r2SCAN+rVV10 run on C9H6Cd2Cl3N7 in No. 4 finished: electron density of states mass = 3.9 m_e, effective density of conduction states at 300 K = 1.9e+20 per cm³, distance to the next conduction band = 0.24 eV, hole mass = 13 m_e, hole density of states mass = 9.0 m_e, effective density of valence states at 300 K = 6.8e+20 per cm³
HSE06 hybrid DFT run on tavorite FO4PV finished: calculated least direct gap = 2.88 eV
HSE06 hybrid DFT run on GdTmCl6 (gadolinium thulium chloride) in No. 5 (remark: 4f levels left out) finished: calculated band gap = 5.8 eV
r2SCAN+rVV10 run on Cu3STe in No. 11 finished: resistivity times mean free path along worst axis = 42.3 ×10⁻¹⁶ Ω m²
r2SCAN+rVV10 shifted to the HSE06 gap run on LiBaP in P63/mmc finished: calculated onset above band gap = 0.04 eV, onset of direct absorption at 10 per μm = 2.27 eV, direct absorption at 589 nm = 3.9 per μm, efficiency of an ideal solar cell 0.5 μm thick by direct absorption = 27.1 %
r2SCAN+rVV10 run on OsBr5 (osmium bromide) in No. 2 finished: magnetic moment = 0.0 μB/atom
r2SCAN meta-GGA run on Na2SrBe2F8 (sodium strontium beryllium fluoride) in No. 166 finished: electron density of states mass = 0.57 m_e, effective density of conduction states at 300 K = 1.1e+19 per cm³, distance to the next conduction band = 2.45 eV, hole mass = 5.8 m_e, hole density of states mass = 7.8 m_e, effective density of valence states at 300 K = 5.4e+20 per cm³
r2SCAN meta-GGA run on B2O6Rb3Sc in No. 164 finished: distance to the next valence band = 0.30 eV
r2SCAN+rVV10 run on C15H20O3 in Cc finished: nearest neighbours (C–H) = 1.08 Å, nearest neighbours (C–O) = 1.21 Å, nearest neighbours (C–C) = 1.33 Å
r2SCAN+rVV10 run on C4H20B20Te4 in No. 2 finished: hole mass (at 21° from [1−11]) = 2.4 m_e, hole mass (at 19° from [1−1−1]) = 4.2 m_e, hole mass (at 13° from [11−1]) = 10 m_e
r2SCAN meta-GGA run on Ca-Zn-Al compound Ca3ZnAl3 in No. 12 finished: states at the Fermi level = 0.54 per eV per atom
r2SCAN+U run on Fe2WO6 (iron tungsten oxide) in No. 58 finished: formation energy = -1.8 eV/atom
r2SCAN+U run on Pu2F5 (plutonium fluoride) in No. 15 finished: energy above hull = 46 meV/atom, density = 9.38 g/cm³
r2SCAN meta-GGA run on Ag2F5 in P-1 finished: shear modulus = 14.4 GPa, Young's modulus = 36.6 GPa, Poisson ratio = 0.27, density = 5.29 g/cm³, hydrostatic bulk modulus = 23.9 GPa, universal anisotropy index = 3.0
HSE06 hybrid DFT run on PrGdV2O8 in I-4m2 (remark: 4f levels left out) finished: calculated band gap = 4.5 eV
HSE06 hybrid DFT run on Hg3(SO4)2(OH)2·H2O in C2/c finished: calculated band gap = 3.6 eV